{"formula": "Ga7Au12Ba2", "sg": "No. 147", "xc": "r2SCAN", "N(EF) [per eV per atom]": 0.42}